Calculations on a Zr_Sc center in Hf1 Rh9 Sc2 (P4/mmm) (site fraction 1/8) with HISS yield a density of states N(E) averaged over approximately E_F ± 0.4 eV of 0.552 states/eV per atom.
With v2-sregTM, we obtain for Mg5Pd4Ni (P4/mmm) a density of states N(E) averaged over approximately E_F ± 0.4 eV of 0.350 states/eV per atom.
Calculations on a Vac_Ir^{0} center (site 1 of 4) in Hf2 Ir9 Sc1 (P4/mmm) (24-site supercell) with rMS-RPBEl yield a density of states N(E) averaged over approximately E_F ± 0.4 eV of 0.850 states/eV per atom.
With DFT (LDA), we obtain for a W_As center in As1 Cu3 S2 Se2 (Fmm2) (site fraction 1/4) a density of states N(E) averaged over approximately E_F ± 0.4 eV of 0.283 states/eV per atom.
With DFT-PBEsol, we obtain for Cu substituting for Ti in Ti2Ag (I4/mmm) (1 in 18) a density of states N(E) averaged over approximately E_F ± 0.4 eV of 0.822 states/eV per atom.
Calculations on S substituting for Br (next to 3 Mn) in MnFeBr4 (R-3m) (1 in 16) with r2SCAN+rVV10 (remark: doubtful: the cells may be in different spin or electronic states, so their differences needn't come from the stated change) yield a density of states N(E) averaged over approximately E_F ± 0.4 eV of 0.401 states/eV per atom and a spin polarization ratio near the Fermi energy of -27.23 %.
With DFT (LDA), we obtain for a Vac_Sn^{0} center (site 1 of 2) in Si5 Sn1 (P3m1) (36-site supercell) a density of states N(E) averaged over approximately E_F ± 0.4 eV of 0.174 states/eV per atom.
With DFT-HSE06, we obtain for Ba2 Cu1 Pt1 Zn6 (R-3m) a density of states N(E) averaged over approximately E_F ± 0.4 eV of 0.444 states/eV per atom.
With DFT-HSE06, we obtain for an Al_Ge center in ordered Sn0.4Ge0.2Si0.4 (C2/m) (site fraction 1/6) a density of states N(E) averaged over approximately E_F ± 0.4 eV of 0.096 states/eV per atom.
Calculations on Ag substituting for Ti in B2 TiCo (Pm-3m) (25% Ag) with revTPSS yield a density of states N(E) averaged over approximately E_F ± 0.4 eV of 0.771 states/eV per atom, a spin polarization ratio near the Fermi energy of 2.69 %, a net magnetic moment of the simulation cell (spin only) of 0.471 μB and a highest spin moment of any atom of 0.208 μB.
Calculations on an Au_Zn center in La13 Zn2 (P-1) (site fraction 1/4) with SG4 yield a density of states N(E) averaged over approximately E_F ± 0.4 eV of 1.451 states/eV per atom.
Calculations on a Ga_Al center (5-fold site) in Al3 Ba2 Ge4 Mg1 (C222) (site fraction 1/9) with DFT-HSE06 yield a density of states N(E) averaged over approximately E_F ± 0.4 eV of 0.236 states/eV per atom.
Calculations on a Vac_N^{0} center (site 3 of 4) in C1 N7 Zr8 (P4/mmm) (32-site supercell) with HISS yield a density of states N(E) averaged over approximately E_F ± 0.4 eV of 0.261 states/eV per atom.
With DFT-HSE06, we obtain for Al1 As1 Ga2 P2 (Fmmm) a density of states N(E) averaged over approximately E_F ± 0.4 eV of 0.356 states/eV per atom.
With BEEF-vdW, we obtain for a Cd_Ga center in Ba1 Ga4 Zn3 (P4/mmm) (site fraction 1/16) a density of states N(E) averaged over approximately E_F ± 0.4 eV of 0.408 states/eV per atom.
Calculations on a Ta_Mo center (8-fold site) in Mo3 Nb4 Ru7 (P2/m) (site fraction 1/6) with r2SCAN+SOC yield a density of states N(E) averaged over approximately E_F ± 0.4 eV of 0.618 states/eV per atom.
With vdW-DF2, we obtain for a Sb_Sn center (6-fold site) in Sn6 V6 Y1 (P6/mmm) (site fraction 1/18) a density of states N(E) averaged over approximately E_F ± 0.4 eV of 0.674 states/eV per atom.
Calculations on a Ni_Ta center (6-fold site) in B2 Ta3 (P4/mbm) (site fraction 1/18) with r2SCAN+rVV10 yield a density of states N(E) averaged over approximately E_F ± 0.4 eV of 0.341 states/eV per atom.
Calculations on a Cu_Ir center (site 2 of 5) in Ir5 Ru9 (P3m1) (6.67% Cu substitution) with DFT-PBEsol yield a density of states N(E) averaged over approximately E_F ± 0.4 eV of 0.888 states/eV per atom.
Calculations on Ag1 Sn5 (Fmmm) with DFT-r2SCAN (remark: doubtful: it relaxed to a cell whose proportions differ from the given one's by over 8%) yield a density of states N(E) averaged over approximately E_F ± 0.4 eV of 0.422 states/eV per atom.
Calculations on a neutral Ca vacancy (11-fold site) in Ca4Ag3Bi8 (P-4m2) (30-atom cell) with DFT-PBEsol yield a density of states N(E) averaged over approximately E_F ± 0.4 eV of 0.514 states/eV per atom.
Calculations on Mn3Co4Al (I4/mmm) with DFT-r2SCAN yield a density of states N(E) averaged over approximately E_F ± 0.4 eV of 0.700 states/eV per atom, a spin polarization ratio near the Fermi energy of 53.47 % and a highest spin moment of any atom of 3.071 μB.
Calculations on a neutral Cr vacancy in Cr2Ir (Fd-3m) (24-atom cell) with vdW-DF-cx+U yield a density of states N(E) averaged over approximately E_F ± 0.4 eV of 0.677 states/eV per atom.
With DFT-PBEsol, we obtain for P1 Pd2 Te3 (P-3m1) a density of states N(E) averaged over approximately E_F ± 0.4 eV of 0.414 states/eV per atom.